Computed values

When a kink in the [1-10]-directed step bounding the (110) terrace of Cu (Fm-3m) (modeled as a stepped and kinked (10 11 -2) surface, not reconstructed, inter-kink distance = 10.1 Å, terrace width = 9.4 Å) is calculated with PBEsol (remark: the same calculation in r2SCAN+rVV10 missed its lab check; not converged with the slab's thickness or the k-mesh), the kink formation energy is 170 meV, the mean distance between thermal kinks (estimated at 25 °C for independent kinks) is 95 nm, the mean distance between thermal kinks (estimated at 200 °C for independent kinks) is 8.5 nm and the mean distance between thermal kinks (estimated at 400 °C for independent kinks) is 2.6 nm.

We ran LDA on rescaled PBEsol geometries on a kink in the [011]-directed step bounding the (100) terrace of Ir (Fm-3m) (modeled as a stepped and kinked (29 -5 3) surface, not reconstructed, inter-kink distance = 10.8 Å, terrace width = 9.8 Å) (remark: the same calculation in r2SCAN+rVV10 missed its lab check) and found that its kink formation energy is 322 meV, its mean distance between thermal kinks (estimated at 25 °C for independent kinks) is 38000 nm, its mean distance between thermal kinks (estimated at 200 °C for independent kinks) is 360 nm and its mean distance between thermal kinks (estimated at 400 °C for independent kinks) is 35 nm.

We ran RPBE on rescaled PBEsol geometries on a kink in the A step (close-packed, with a square microfacet) on the (111) surface of Rh (Fm-3m) (unreconstructed, from the vicinal (15 13 23) surface with kinks 12.0 Å apart and terraces 8.7 Å wide) (remark: the same calculation in r2SCAN+rVV10 missed its lab check; not converged with the slab's thickness or the k-mesh) and found that its kink formation energy is 181 meV, its mean distance between thermal kinks (estimated at 25 °C for independent kinks) is 150 nm, its mean distance between thermal kinks (estimated at 200 °C for independent kinks) is 12 nm and its mean distance between thermal kinks (estimated at 400 °C for independent kinks) is 3.3 nm.